Relaxed structures from a DFT study of interstitial H near the interface of Al2O3 on As-terminated GaAs(001)

They can include metastable forms and reference structures, such as a clean host or a free molecule. Learned potentials proposed many of the starting structures, and made any amorphous part.

A periodic cell (Al56As56Ga48H5O78, charge +1), relaxed in r2SCAN:
243
Lattice="11.3358 0 0 0 11.3358 0 -0.0883 -0.3394 31.3893" pbc="T T T"
As 9.562 3.414 0.2
As 3.658 3.527 0.245
As 1.178 6.548 0.298
As 7.537 7.294 0.323
As 0.885 0.417 0.406
H 0.109 5.492 0.515
As 10.348 10.029 0.576
As 4.858 10.151 0.747
As 6.573 0.584 0.93
Ga 8.553 5.301 1.481
Ga 11.181 2.502 1.72
Ga 2.741 5.261 1.711
Ga 5.392 2.681 1.761
Ga 0.057 8.073 1.838
Ga 5.899 8.174 1.892
Ga 2.767 11.021 1.914
Ga 8.586 10.934 2.101
As 7.065 3.965 3.047
As 4.249 6.734 3.074
As 9.856 6.689 3.149
As 1.343 3.856 3.182
As 9.936 1.14 3.347
As 4.136 1.172 3.298
As 1.452 9.487 3.277
As 7.147 9.534 3.465
Ga 5.648 5.326 4.537
Ga 8.411 2.566 4.618
Ga 11.281 5.293 4.59
Ga 2.874 8.066 4.644
Ga 2.724 2.536 4.715
Ga 8.55 8.046 4.744
Ga 0.009 10.957 4.677
Ga 5.61 11.036 4.683
As 4.226 3.948 6.03
As 1.398 6.682 6.028
As 1.378 1.052 6.106
As 7.049 1.112 6.057
As 9.859 3.924 6.055
As 7.032 6.681 6.07
As 9.936 9.54 6.089
As 4.218 9.559 6.057
Ga 5.619 2.519 7.463
Ga 11.267 2.475 7.476
Ga 2.807 5.314 7.487
Ga 8.453 5.302 7.503
Ga 0.014 8.117 7.472
Ga 5.644 8.151 7.47
Ga 2.807 10.969 7.504
Ga 8.477 10.986 7.458
As 4.23 1.081 8.882
As 9.871 1.058 8.902
As 1.372 3.883 8.883
As 7.033 3.894 8.909
As 9.891 6.734 8.877
As 4.216 6.75 8.893
As 1.391 9.536 8.901
As 7.061 9.569 8.881
Ga 2.797 2.475 10.308
Ga 8.448 2.475 10.318
Ga 5.634 5.341 10.309
Ga 11.283 5.302 10.294
Ga 2.801 8.143 10.333
Ga 8.474 8.142 10.302
Ga 11.287 10.941 10.3
Ga 5.657 11.01 10.297
As 1.378 1.022 11.687
As 4.213 3.933 11.708
As 9.827 3.934 11.718
As 1.369 6.696 11.72
As 7.069 6.728 11.743
As 9.856 9.548 11.743
As 4.225 9.6 11.697
As 7.071 1.058 11.757
Ga 11.236 2.439 13.013
Ga 5.671 2.556 13.104
Ga 11.248 8.071 13.117
Ga 5.659 8.206 13.084
Ga 2.819 10.991 13.148
Ga 2.777 5.298 13.166
Ga 8.435 5.316 13.247
Ga 8.473 10.969 13.213
As 1.334 3.757 14.446
As 9.932 1.085 14.541
As 4.244 1.181 14.487
As 4.258 6.799 14.507
As 1.361 9.482 14.471
As 7.014 9.533 14.614
As 7.017 3.875 14.687
As 9.898 6.709 14.673
Ga 11.206 5.015 15.927
Ga 2.802 8.162 15.935
Ga 0.085 10.969 15.9
Ga 5.64 11.122 15.906
Ga 2.783 2.487 15.987
Ga 5.461 5.293 16.014
Ga 8.518 2.42 16.082
Ga 8.52 8.21 16.098
As 1.906 6.027 17.042
As 9.535 10.147 17.117
As 3.673 10.2 17.147
As 1.824 0.611 17.399
As 3.696 4.312 17.445
As 10.089 3.573 17.527
As 7.025 6.688 17.467
As 7.022 1.012 17.556
H 5.928 2.101 17.753
H 1.4 6.204 18.472
Al 8.65 5.209 18.572
Al 10.027 9.861 19.372
Al 4.237 10.316 19.474
O 9.718 6.116 19.647
Al 6.378 7.437 19.659
O 10.891 8.344 19.919
O 5.079 8.797 19.996
O 5.288 0.347 20.09
O 8.406 10.177 20.104
Al 7.252 0.172 20.219
O 8.14 4.372 20.179
O 2.231 7.539 20.187
O 2.579 10.338 20.173
Al 1.462 0.59 20.35
O 2.714 2.019 20.275
Al 1.182 9.101 20.349
O 5.099 6.316 20.372
O 0.051 10.669 20.37
O 5.444 3.317 20.519
O 8.21 1.645 20.598
Al 4.426 1.846 20.592
O 0.235 1.976 20.599
O 0.332 4.652 20.615
Al 1.537 5.943 20.695
Al 3.934 7.62 20.654
O 7.729 7.773 20.735
O 2.826 4.707 20.793
Al 7.21 3.111 20.876
Al 1.512 3.289 20.905
Al 9.858 4.769 20.887
Al 9.575 7.437 20.854
Al 4.569 4.808 21.15
Al 9.961 1.669 21.28
Al 7.871 9.269 21.786
O 9.67 3.285 22.071
O 9.687 6.077 22.125
O 9.592 8.904 22.104
O 1.057 9.079 22.129
O 7.192 10.936 22.098
O 1.758 0.604 22.242
Al 10.917 10.116 22.349
O 4.406 1.662 22.37
O 1.313 6.396 22.432
O 3.752 7.757 22.393
O 10.112 0.386 22.476
O 6.963 2.937 22.681
O 1.461 3.441 22.847
O 4.811 4.981 22.872
Al 3.362 0.339 22.979
Al 2.061 7.932 22.961
O 4.169 10.234 23.024
O 6.706 8.541 23.142
Al 4.952 8.776 23.249
Al 8.581 3.064 23.444
Al 1.361 1.788 23.519
Al 5.537 2.284 23.554
Al 1.168 5.069 23.583
Al 7.573 0.162 23.73
Al 9.501 6.002 23.838
H 6.434 5.645 24.089
O 8.64 1.533 24.225
O 11.188 10.279 24.167
O 6.074 0.812 24.429
O 8.515 4.534 24.382
Al 10.066 0.387 24.517
O 2.741 1.099 24.469
O -0.015 1.733 24.535
Al 4.173 4.851 24.474
O 8.78 7.454 24.46
O 2.51 5.508 24.628
O 11.046 5.455 24.559
O 2.084 8.463 24.633
O 8.68 10.398 24.578
O 4.835 3.238 24.827
Al 6.823 7.816 24.829
O 4.985 8.223 24.937
O 6.516 5.995 25.002
Al 9.195 8.911 25.381
Al 0.803 9.499 25.37
Al 3.503 8.968 25.783
Al 7.66 4.861 25.935
O 4.265 10.548 25.998
Al 5.639 0.277 26.079
Al 2.864 0.526 26.168
Al -0.005 1.981 26.299
O 4.116 5.013 26.329
Al 10.831 5.096 26.342
O 7.628 8.553 26.301
O 10.775 8.753 26.311
Al 2.659 6.001 26.434
O 1.918 10.336 26.365
O 10.327 0.514 26.492
O 10.592 3.46 26.645
Al 4.74 3.366 26.667
O 9.085 5.662 26.696
O 4.485 1.497 26.806
O 1.702 1.855 26.804
O 6.556 3.834 26.904
O 3.146 7.658 26.941
O 7.034 0.028 26.986
O 1.042 5.631 27.013
Al 7.752 8.417 28.034
Al 11.149 8.738 28.129
Al 10.327 0.382 28.274
O 3.806 3.182 28.348
Al 1.666 2.356 28.546
Al 8.886 5.644 28.496
O 7.456 6.742 28.505
O 9.443 8.635 28.641
Al 6.956 0.145 28.702
Al 4.443 1.417 28.74
O 11.154 1.875 28.736
Al 6.786 3.586 28.728
O 1.041 7.639 28.706
Al 2.959 7.723 28.746
O 0.211 10.407 28.667
O 8.441 4.02 28.909
O 5.139 -0.227 28.998
O 6.23 1.943 28.979
O 10.545 5.435 28.97
Al 1.022 5.752 28.955
O 2.908 5.891 28.97
O 8.824 0.049 29.142
O 2.655 0.924 29.058
O 1.119 3.894 29.225
O 5.645 4.89 29.344
O 4.84 7.802 29.277
O 7.139 9.55 29.263
O 2.941 9.447 29.36
Al 10.6 3.57 29.453
Al 3.894 4.491 29.595
Al 1.762 10.774 29.581
Al 6.113 6.581 29.742
Al 4.749 9.559 29.747
Al 8.837 9.766 29.985
H 6.864 0.414 30.859

A periodic cell (Al56As56Ga48H5O78, charge -1), relaxed in r2SCAN:
243
Lattice="11.3358 0 0 0 11.3358 0 -0.0883 -0.3394 31.3893" pbc="T T T"
As 9.602 3.492 0.049
As 3.597 3.543 0.288
As 1.089 6.55 0.278
As 7.507 7.313 0.32
As 0.841 0.406 0.393
H 0.024 5.494 0.529
As 10.294 10.027 0.572
As 4.827 10.155 0.757
As 6.533 0.594 0.932
Ga 8.55 5.297 1.397
Ga 11.135 2.536 1.621
Ga 2.672 5.292 1.701
Ga 5.35 2.691 1.757
Ga 0.011 8.079 1.827
Ga 5.876 8.182 1.888
Ga 2.727 11.031 1.897
Ga 8.549 10.952 2.089
As 7.049 3.985 3.009
As 9.813 6.691 3.135
As 4.211 6.754 3.063
As 1.291 3.864 3.164
As 4.101 1.179 3.293
As 9.914 1.178 3.299
As 1.418 9.497 3.266
As 7.12 9.548 3.463
Ga 5.63 5.343 4.502
Ga 8.391 2.59 4.58
Ga 11.25 5.311 4.567
Ga 2.85 8.089 4.629
Ga 11.318 10.991 4.639
Ga 2.692 2.562 4.689
Ga 8.53 8.06 4.728
Ga 5.586 11.054 4.669
As 7.034 1.137 6.032
As 9.835 3.942 6.037
As 4.209 3.968 6.005
As 1.377 6.699 6.008
As 4.198 9.579 6.046
As 1.356 1.074 6.087
As 7.009 6.698 6.053
As 9.921 9.566 6.063
Ga 5.609 2.545 7.436
Ga 0.006 8.145 7.446
Ga 8.465 11.013 7.43
Ga 11.252 2.501 7.454
Ga 2.796 5.339 7.462
Ga 8.439 5.324 7.483
Ga 5.631 8.175 7.452
Ga 2.793 10.997 7.483
As 4.225 1.107 8.858
As 9.861 1.083 8.88
As 1.365 3.908 8.86
As 7.026 3.915 8.889
As 4.207 6.774 8.873
As 9.887 6.758 8.852
As 1.385 9.559 8.881
As 7.055 9.596 8.856
Ga 2.797 2.507 10.284
Ga 8.447 2.502 10.302
Ga 11.284 5.332 10.275
Ga 5.634 5.37 10.284
Ga 2.801 8.173 10.318
Ga 8.479 8.173 10.274
Ga 5.658 11.041 10.277
Ga 11.285 10.97 10.275
As 1.38 1.051 11.654
As 7.077 1.083 11.74
As 4.221 3.962 11.681
As 9.83 3.963 11.698
As 1.376 6.723 11.702
As 7.075 6.762 11.708
As 4.234 9.629 11.677
As 9.863 9.574 11.717
Ga 11.247 2.466 12.993
Ga 5.679 2.59 13.086
Ga 2.802 5.334 13.149
Ga 11.26 8.106 13.103
Ga 5.683 8.241 13.066
Ga 2.824 11.028 13.121
Ga 8.439 5.358 13.222
Ga 8.49 10.992 13.198
As 1.357 3.788 14.407
As 1.383 9.516 14.445
As 9.953 1.104 14.517
As 4.247 1.214 14.454
As 4.291 6.837 14.483
As 9.897 6.754 14.648
As 7.037 9.561 14.604
As 7.028 3.92 14.655
Ga 5.662 -0.164 15.874
Ga 11.226 5.057 15.873
Ga 2.84 8.211 15.91
Ga 0.12 10.999 15.895
Ga 2.793 2.519 15.972
Ga 8.526 2.45 16.041
Ga 5.488 5.338 16.015
Ga 8.542 8.251 16.124
As 1.909 6.102 16.975
As 3.728 10.228 17.15
As 9.588 10.176 17.14
As 1.867 0.635 17.383
As 10.145 3.587 17.448
As 3.686 4.377 17.418
As 7.024 1.075 17.496
As 7.072 6.693 17.492
H 5.926 2.165 17.628
H 1.424 6.349 18.385
Al 8.736 5.202 18.56
Al 10.074 9.862 19.411
Al 4.296 10.271 19.511
O 9.787 6.1 19.643
Al 6.435 7.385 19.726
O 10.947 8.338 19.908
O 5.108 8.727 20.005
O 5.37 0.29 20.123
O 8.22 4.334 20.101
O 8.432 10.115 20.105
O 2.282 7.476 20.218
O 2.623 10.302 20.165
O 2.787 1.973 20.283
Al 7.31 0.103 20.356
Al 1.536 0.564 20.448
O 5.505 3.257 20.373
Al 1.238 9.065 20.375
O 0.119 10.648 20.398
O 8.322 1.569 20.492
O 5.175 6.254 20.46
Al 4.502 1.802 20.644
O 0.314 1.954 20.628
O 0.415 4.617 20.601
Al 7.288 3.036 20.73
Al 3.985 7.549 20.709
O 2.909 4.674 20.841
Al 1.607 5.894 20.791
O 7.796 7.725 20.781
Al 9.934 4.751 20.909
Al 9.656 7.423 20.861
Al 1.591 3.256 20.956
Al 4.667 4.688 21.169
Al 10.021 1.672 21.296
Al 7.914 9.195 21.887
O 9.688 3.271 22.035
O 9.869 6.104 22.108
O 9.659 8.897 22.115
O 7.255 10.887 22.141
O 1.109 9.037 22.152
O 1.858 0.605 22.293
O 4.468 1.744 22.41
O 3.802 7.725 22.441
Al 10.984 10.105 22.378
O 10.21 0.384 22.474
O 7.016 2.802 22.458
O 1.379 6.361 22.501
O 1.524 3.432 22.898
O 4.957 4.548 22.884
O 4.237 10.251 22.943
Al 2.111 7.905 23.025
Al 3.502 0.405 23.063
O 6.721 8.472 23.17
Al 4.988 8.795 23.286
Al 8.482 3.098 23.406
Al 1.405 1.778 23.577
Al 5.552 2.674 23.563
Al 1.348 5.054 23.7
Al 7.53 0.237 23.767
Al 9.634 6.01 23.831
O 8.695 1.541 24.156
O 8.616 4.64 24.163
O 11.231 10.306 24.184
O 6.03 0.916 24.41
O 8.814 7.427 24.438
Al 10.078 0.404 24.481
O 2.753 1.067 24.529
O 0.012 1.768 24.598
Al 4.576 5.048 24.611
O 11.16 5.405 24.637
O 2.775 5.648 24.588
O 8.677 10.421 24.564
H 6.967 3.237 24.738
O 2.095 8.502 24.674
Al 6.787 7.581 24.825
O 4.59 3.268 24.94
O 4.96 8.205 24.95
O 6.277 5.868 25.001
Al 9.129 8.902 25.35
Al 0.801 9.521 25.416
Al 7.446 4.615 25.613
Al 3.525 8.963 25.814
Al 5.613 0.343 26.032
O 4.258 10.559 25.969
Al 2.859 0.516 26.216
O 7.593 8.484 26.268
O 10.741 8.749 26.298
Al 0 1.953 26.367
Al 10.787 5.085 26.441
Al 2.713 6.032 26.381
O 10.311 0.499 26.503
O 4.129 5.064 26.538
O 8.913 5.448 26.509
O 1.898 10.342 26.451
Al 4.637 3.371 26.719
O 1.708 1.849 26.844
O 4.441 1.471 26.883
O 10.634 3.427 26.947
O 1.114 5.594 26.95
O 6.985 0.025 26.97
O 6.431 3.777 26.988
O 3.146 7.677 26.986
Al 7.708 8.375 27.997
Al 11.101 8.678 28.106
Al 10.31 0.31 28.274
Al 8.755 5.558 28.259
O 3.691 3.129 28.446
O 7.417 6.708 28.494
Al 1.712 2.359 28.583
O 10.484 5.496 28.58
O 9.397 8.604 28.621
Al 6.917 0.107 28.681
Al 6.754 3.528 28.717
O 1.009 7.599 28.684
O 0.167 10.329 28.689
Al 4.418 1.365 28.768
O 11.181 1.757 28.761
O 8.444 3.944 28.847
Al 2.927 7.686 28.777
Al 0.997 5.72 28.854
O 5.111 -0.279 29.016
O 6.196 1.89 29.049
Al 10.502 3.513 29.025
O 8.789 0.007 29.134
O 2.635 0.875 29.108
O 1.016 3.894 29.146
O 2.864 5.884 29.093
O 7.101 9.507 29.241
O 4.817 7.765 29.311
O 5.634 4.837 29.426
O 2.907 9.402 29.411
Al 3.872 4.484 29.631
Al 1.722 10.731 29.568
Al 6.095 6.544 29.735
Al 4.722 9.517 29.759
Al 8.794 9.716 29.956
H 6.829 0.408 30.867

A periodic cell (Al56As56Ga48H5O78, charge -1), relaxed in r2SCAN:
243
Lattice="11.3358 0 0 0 11.3358 0 -0.0883 -0.3394 31.3893" pbc="T T T"
As 9.624 3.478 0.069
As 3.635 3.563 0.287
As 1.153 6.568 0.308
As 7.54 7.334 0.286
As 0.875 0.417 0.424
H 0.082 5.509 0.522
As 10.313 10.031 0.564
As 4.856 10.165 0.73
As 6.566 0.599 0.917
Ga 8.594 5.307 1.395
Ga 11.16 2.535 1.643
Ga 2.711 5.296 1.722
Ga 5.381 2.697 1.752
Ga 0.037 8.09 1.832
Ga 5.9 8.195 1.866
Ga 2.759 11.032 1.909
Ga 8.576 10.954 2.085
As 7.075 3.994 3.006
As 9.838 6.698 3.137
As 4.247 6.761 3.067
As 1.318 3.864 3.173
As 4.133 1.181 3.293
As 9.933 1.174 3.311
As 1.442 9.5 3.275
As 7.141 9.549 3.453
Ga 5.653 5.342 4.506
Ga 8.407 2.591 4.582
Ga 11.268 5.308 4.57
Ga 2.871 8.086 4.632
Ga 0 10.987 4.648
Ga 2.712 2.554 4.692
Ga 8.541 8.058 4.726
Ga 5.606 11.049 4.669
As 7.048 1.135 6.033
As 9.849 3.941 6.041
As 4.224 3.966 6.005
As 1.392 6.697 6.011
As 4.213 9.579 6.05
As 1.371 1.07 6.093
As 7.024 6.697 6.058
As 9.931 9.561 6.065
Ga 5.616 2.538 7.438
Ga 0.013 8.138 7.448
Ga 8.474 11.008 7.433
Ga 11.261 2.496 7.456
Ga 2.805 5.331 7.464
Ga 8.448 5.319 7.487
Ga 5.638 8.169 7.456
Ga 2.801 10.989 7.489
As 4.229 1.102 8.863
As 9.867 1.077 8.883
As 1.369 3.902 8.863
As 7.029 3.91 8.892
As 4.21 6.768 8.877
As 9.891 6.753 8.857
As 1.387 9.554 8.884
As 7.059 9.591 8.859
Ga 2.795 2.496 10.289
Ga 8.445 2.493 10.303
Ga 11.282 5.32 10.277
Ga 5.632 5.36 10.29
Ga 2.797 8.162 10.319
Ga 8.476 8.164 10.278
Ga 5.656 11.031 10.28
Ga 11.283 10.96 10.281
As 1.375 1.042 11.662
As 7.072 1.074 11.742
As 4.213 3.952 11.687
As 9.825 3.953 11.7
As 1.367 6.713 11.705
As 7.07 6.752 11.713
As 4.226 9.619 11.677
As 9.855 9.567 11.723
Ga 11.234 2.452 12.999
Ga 5.67 2.575 13.088
Ga 11.244 8.09 13.105
Ga 5.669 8.229 13.067
Ga 2.815 11.013 13.126
Ga 2.785 5.32 13.152
Ga 8.431 5.342 13.227
Ga 8.475 10.981 13.205
As 1.337 3.777 14.415
As 1.365 9.499 14.444
As 9.935 1.094 14.526
As 4.24 1.198 14.46
As 4.275 6.823 14.481
As 7.016 9.549 14.607
As 7.016 3.903 14.658
As 9.882 6.739 14.656
Ga 11.205 5.043 15.889
Ga 2.82 8.191 15.908
Ga 0.092 10.975 15.895
Ga 5.643 11.151 15.89
Ga 2.775 2.499 15.966
Ga 5.473 5.322 16.009
Ga 8.511 2.44 16.056
Ga 8.511 8.232 16.126
As 1.9 6.076 16.982
As 3.692 10.211 17.144
As 9.559 10.15 17.137
As 1.838 0.62 17.369
As 3.679 4.349 17.411
As 7.011 1.056 17.515
As 10.104 3.592 17.474
As 7.023 6.683 17.497
H 5.915 2.148 17.662
H 1.425 6.321 18.396
Al 8.678 5.2 18.586
Al 9.997 9.843 19.42
Al 4.212 10.256 19.507
O 9.719 6.106 19.67
Al 6.343 7.382 19.718
O 10.854 8.325 19.946
O 5.022 8.719 20.008
O 5.294 0.285 20.081
O 8.164 4.333 20.137
O 8.339 10.13 20.07
O 2.713 1.962 20.247
O 2.19 7.483 20.221
O 2.544 10.294 20.165
Al 7.238 0.136 20.301
Al 1.451 0.549 20.418
O 5.464 3.245 20.425
Al 1.138 9.07 20.395
O 0.043 10.651 20.358
O 5.082 6.254 20.459
O 8.234 1.603 20.554
Al 4.427 1.791 20.576
O 0.239 1.946 20.587
O 0.332 4.611 20.597
Al 3.891 7.552 20.719
Al 7.235 3.074 20.834
O 2.822 4.667 20.776
Al 1.519 5.893 20.769
O 7.702 7.736 20.765
Al 1.516 3.245 20.917
Al 9.866 4.762 20.931
Al 9.555 7.413 20.909
Al 4.564 4.688 21.143
Al 9.969 1.652 21.288
Al 7.807 9.234 21.83
O 9.677 3.262 22.051
O 9.706 6.064 22.149
O 9.534 8.925 22.101
O 7.202 10.936 22.112
O 1.007 9.038 22.172
O 1.762 0.599 22.272
O 4.391 1.701 22.345
O 3.698 7.727 22.449
O 10.152 0.393 22.491
O 1.306 6.325 22.488
Al 10.878 10.081 22.462
O 7.01 2.929 22.608
O 1.503 3.388 22.833
O 4.809 4.514 22.858
O 4.149 10.265 22.881
Al 3.391 0.394 23.013
Al 1.989 7.877 23.042
O 6.623 8.551 23.133
Al 4.885 8.819 23.261
Al 5.448 2.6 23.449
Al 8.583 3.099 23.441
Al 1.319 1.768 23.558
Al 1.298 4.989 23.656
Al 7.542 0.215 23.751
Al 9.587 6.114 23.911
H 8.029 6.863 24.09
O 8.648 1.558 24.226
O 11.234 10.381 24.236
O 6.033 0.939 24.354
O 8.509 4.524 24.402
O 2.72 1.114 24.495
O 10.204 7.628 24.496
Al 10.048 0.429 24.585
O -0.033 1.822 24.631
Al 4.534 5.014 24.604
O 11.104 5.107 24.556
O 2.718 5.587 24.575
O 8.693 10.409 24.56
O 2.055 8.476 24.683
Al 6.652 7.589 24.759
O 4.891 3.279 24.949
O 4.899 8.237 24.931
O 6.14 5.878 25.098
Al 9.34 8.884 25.291
Al 0.77 9.492 25.438
Al 7.485 4.911 25.814
Al 3.457 9.003 25.821
O 4.265 10.585 25.905
Al 5.618 0.353 25.974
O 7.759 8.343 26.11
Al 2.861 0.527 26.179
Al 10.813 5.073 26.324
Al -0.008 2.009 26.408
Al 2.668 6.025 26.365
O 1.956 10.315 26.411
O 10.289 0.573 26.547
O 4.036 4.972 26.507
O 10.76 9.022 26.504
O 9.03 5.629 26.602
Al 4.71 3.362 26.728
O 4.462 1.485 26.843
O 6.992 -0.003 26.895
O 1.712 1.843 26.852
O 6.538 3.825 26.944
O 10.644 3.487 27.018
O 1.048 5.662 26.953
O 3.151 7.662 26.972
Al 7.792 8.356 27.88
Al 11.142 8.728 28.209
Al 10.34 0.322 28.312
O 3.787 3.124 28.447
Al 8.869 5.64 28.384
O 7.431 6.714 28.441
Al 6.957 0.092 28.61
Al 1.724 2.343 28.598
Al 4.464 1.378 28.746
Al 6.817 3.556 28.706
O 1.05 7.622 28.736
O 9.424 8.533 28.678
O 11.208 1.78 28.789
Al 2.953 7.693 28.77
O 0.214 10.378 28.774
O 8.483 4.003 28.862
O 10.533 5.499 28.86
Al 1.018 5.739 28.89
O 5.158 -0.261 28.992
O 6.262 1.902 28.968
O 8.797 -0.035 29.122
O 2.684 0.891 29.118
Al 10.559 3.562 29.085
O 2.892 5.884 29.07
O 7.108 9.475 29.117
O 1.094 3.898 29.151
O 4.833 7.766 29.292
O 5.67 4.854 29.388
O 2.954 9.423 29.392
Al 3.905 4.491 29.617
Al 1.78 10.754 29.613
Al 6.126 6.567 29.695
Al 4.771 9.523 29.722
Al 8.759 9.659 29.955
H 6.857 0.413 30.85

A periodic cell (Al56As56Ga48H5O78, charge -1), relaxed in r2SCAN:
243
Lattice="11.3358 0 0 0 11.3358 0 -0.0883 -0.3394 31.3893" pbc="T T T"
As 9.611 3.446 0.087
As 3.594 3.537 0.288
As 1.197 6.603 0.311
As 7.513 7.288 0.332
As 0.848 0.384 0.378
H 0.125 5.532 0.453
As 10.295 10.006 0.554
As 4.833 10.137 0.751
As 6.541 0.581 0.923
Ga 8.57 5.271 1.413
Ga 11.158 2.507 1.643
Ga 5.356 2.681 1.749
Ga 2.7 5.284 1.734
Ga 0.031 8.07 1.842
Ga 5.887 8.17 1.897
Ga 2.734 11.015 1.889
Ga 8.56 10.938 2.079
As 7.058 3.965 3.015
As 4.236 6.739 3.085
As 9.829 6.677 3.138
As 1.307 3.848 3.176
As 9.927 1.15 3.309
As 4.11 1.165 3.287
As 1.428 9.493 3.276
As 7.135 9.539 3.462
Ga 5.651 5.325 4.517
Ga 8.403 2.57 4.582
Ga 11.262 5.295 4.574
Ga 2.861 8.078 4.636
Ga 2.707 2.544 4.695
Ga 8.541 8.046 4.727
Ga -0.007 10.976 4.655
Ga 5.596 11.042 4.668
As 7.044 1.121 6.035
As 9.845 3.925 6.041
As 4.222 3.951 6.011
As 1.389 6.685 6.013
As 4.211 9.567 6.05
As 1.369 1.06 6.095
As 7.026 6.685 6.061
As 9.931 9.548 6.07
Ga 5.621 2.529 7.441
Ga 8.475 10.997 7.435
Ga 11.263 2.487 7.458
Ga 2.808 5.324 7.466
Ga 8.453 5.308 7.488
Ga 0.016 8.129 7.452
Ga 5.642 8.161 7.455
Ga 2.804 10.982 7.489
As 4.236 1.092 8.863
As 9.872 1.068 8.884
As 1.375 3.894 8.864
As 7.036 3.901 8.893
As 9.898 6.743 8.858
As 4.218 6.76 8.876
As 1.395 9.545 8.885
As 7.065 9.581 8.861
Ga 2.807 2.492 10.287
Ga 8.456 2.487 10.304
Ga 11.294 5.317 10.278
Ga 5.645 5.356 10.288
Ga 2.81 8.158 10.319
Ga 8.487 8.158 10.278
Ga 5.667 11.026 10.281
Ga 11.295 10.955 10.279
As 1.391 1.036 11.659
As 7.085 1.069 11.743
As 4.229 3.947 11.683
As 9.838 3.95 11.699
As 1.384 6.709 11.704
As 7.083 6.748 11.713
As 4.241 9.615 11.679
As 9.87 9.56 11.72
Ga 11.255 2.454 12.992
Ga 5.688 2.576 13.087
Ga 2.809 5.319 13.148
Ga 11.265 8.091 13.104
Ga 5.689 8.229 13.069
Ga 2.836 11.013 13.127
Ga 8.448 5.343 13.226
Ga 8.495 10.978 13.202
As 1.365 3.775 14.406
As 1.389 9.5 14.445
As 9.958 1.095 14.514
As 4.263 1.198 14.461
As 4.296 6.823 14.482
As 7.042 9.548 14.608
As 7.035 3.905 14.658
As 9.906 6.739 14.651
Ga 11.234 5.041 15.875
Ga 2.843 8.193 15.91
Ga 0.118 10.984 15.886
Ga 5.676 11.159 15.889
Ga 8.539 2.443 16.047
Ga 2.801 2.505 15.967
Ga 5.496 5.326 16.012
Ga 8.542 8.23 16.126
As 1.92 6.08 16.979
As 3.724 10.217 17.143
As 9.575 10.172 17.121
As 1.863 0.625 17.372
As 3.7 4.355 17.413
As 7.048 1.06 17.517
As 10.149 3.582 17.454
As 7.065 6.68 17.491
H 5.952 2.151 17.669
H 1.431 6.322 18.388
Al 8.732 5.197 18.564
Al 10.074 9.898 19.394
Al 4.291 10.283 19.497
O 9.767 6.138 19.618
Al 6.447 7.396 19.725
O 10.956 8.376 19.875
O 5.113 8.745 19.995
O 5.353 0.315 20.094
O 8.25 4.337 20.118
O 8.444 10.184 20.094
O 2.28 7.505 20.19
O 2.624 10.332 20.162
Al 7.303 0.16 20.33
O 2.765 1.993 20.254
Al 1.51 0.591 20.414
Al 1.238 9.093 20.36
O 0.114 10.677 20.384
O 5.519 3.277 20.455
O 5.176 6.27 20.46
O 8.276 1.638 20.591
Al 4.481 1.82 20.592
O 0.286 1.982 20.603
O 0.409 4.639 20.557
Al 3.982 7.566 20.682
O 7.821 7.77 20.749
O 2.895 4.69 20.781
Al 1.598 5.92 20.764
Al 9.693 7.464 20.848
Al 7.292 3.126 20.875
Al 1.571 3.282 20.919
Al 9.94 4.822 20.915
Al 4.631 4.721 21.174
Al 10.01 1.717 21.314
Al 7.921 9.237 21.846
O 9.718 3.32 22.093
O 10.086 6.203 22.071
O 9.66 8.95 22.099
O 1.106 9.062 22.136
O 7.227 10.91 22.118
O 1.8 0.613 22.275
O 4.41 1.7 22.359
O 3.804 7.746 22.412
Al 10.988 10.15 22.367
O 10.204 0.425 22.477
O 1.446 6.371 22.479
O 7.003 2.883 22.635
H 8.05 5.228 22.742
O 1.505 3.438 22.849
O 4.841 4.548 22.892
Al 3.422 0.38 23.029
Al 2.113 7.93 23
O 4.202 10.251 22.966
O 6.724 8.499 23.132
Al 4.995 8.803 23.246
Al 5.457 2.582 23.483
Al 8.556 3.135 23.467
Al 1.356 1.803 23.556
Al 9.327 5.831 23.643
Al 1.284 5.064 23.655
Al 7.524 0.216 23.755
O 8.653 1.53 24.166
O 11.248 10.356 24.168
O 6.01 0.903 24.383
O 8.729 7.325 24.414
Al 10.061 0.417 24.503
O 2.74 1.115 24.501
O 11.036 5.327 24.499
O 8.682 10.387 24.541
O -0.022 1.821 24.6
Al 4.595 5.035 24.63
O 2.716 5.573 24.613
O 2.104 8.531 24.655
O 8.662 4.282 24.757
Al 6.806 7.574 24.77
O 4.975 8.171 24.901
O 4.923 3.287 24.975
O 6.323 5.864 25.085
Al 9.124 8.831 25.293
Al 0.797 9.542 25.394
Al 3.557 8.901 25.766
Al 5.574 0.309 25.998
Al 7.539 4.863 25.975
O 4.205 10.533 25.951
Al 2.812 0.531 26.193
O 7.587 8.473 26.237
O 10.731 8.744 26.249
Al 10.714 5.071 26.259
Al -0.04 2.018 26.374
Al 2.649 5.969 26.395
O 10.282 0.549 26.494
O 4.095 5.002 26.51
O 1.811 10.412 26.459
Al 4.708 3.353 26.747
O 9.029 5.708 26.743
O 4.428 1.464 26.847
O 1.685 1.894 26.82
O 6.948 0.005 26.935
O 0.99 5.616 26.922
O 3.136 7.638 26.946
O 10.606 3.493 26.994
O 6.508 3.807 27.029
Al 7.705 8.358 27.965
Al 11.096 8.675 28.06
Al 10.305 0.328 28.258
O 3.754 3.115 28.437
Al 8.858 5.664 28.509
O 7.394 6.717 28.536
Al 6.917 0.088 28.649
Al 1.689 2.338 28.568
O 9.399 8.562 28.6
Al 4.421 1.358 28.749
O 1.004 7.602 28.654
Al 2.91 7.682 28.743
O 0.138 10.327 28.672
O 11.181 1.769 28.759
Al 6.776 3.546 28.785
Al 0.975 5.716 28.847
O 8.442 4.011 28.919
O 5.11 -0.283 29.008
O 6.211 1.887 29.019
O 10.516 5.479 28.986
O 2.85 5.865 29.004
O 8.785 -0.001 29.103
O 2.631 0.869 29.073
Al 10.54 3.552 29.122
O 1.075 3.883 29.152
O 7.111 9.503 29.205
O 4.789 7.76 29.311
O 5.615 4.844 29.439
O 2.893 9.403 29.372
Al 1.705 10.726 29.532
Al 3.85 4.475 29.618
Al 6.07 6.552 29.76
Al 4.694 9.516 29.75
Al 8.805 9.705 29.921
H 6.838 0.384 30.858
